## cubic CoSi2 [Fm-3m, No. 225], random substitution of cobalt by silicon, concentration 9% on the cobalt sublattice, 2.9 per 100 sites overall
r²SCAN on PBEsol geometries results
approx. Co share of PDOS(E_F): 73 %
approx. Si share of PDOS(E_F): 27 %

## tetragonal W2N [I41/amd, No. 141], random substitution of nitrogen by oxygen, concentration 36% on the nitrogen sublattice, 12.0 per 100 sites overall
r²SCAN on PBEsol geometries results
approx. W share of PDOS(E_F): 95 %
approx. N share of PDOS(E_F): 3 %
approx. O share of PDOS(E_F): 2 %

## cubic NiAl [Pm-3m, No. 221], O atoms randomly occupying interstitial sites, N_defects/N_sites = 2.8/100
r²SCAN on PBEsol geometries results
remark: not fully relaxed
approx. Ni share of PDOS(E_F): 90 %
approx. Al share of PDOS(E_F): 8 %
approx. O share of PDOS(E_F): 1 %

## hexagonal TaN [P-6m2, No. 187], random vacancies on the Ta sublattice, concentration 6% on the tantalum sublattice, 2.9 per 100 sites overall
r²SCAN on PBEsol geometries results
approx. Ta share of PDOS(E_F): 93 %
approx. N share of PDOS(E_F): 7 %